Calculated properties

Task: estimate the DFT (PBEsol) result for Ba₃Fe₂CuO₈ in Pmmm, no. 47.
Answer: E_f -1.93 eV per atom